When monoclinic CrTaN$_{2}$(010) [Cm] (6.2 Å film) is calculated with PBEsol (remark: not the ground state), the calculated band gap is 0.0 eV.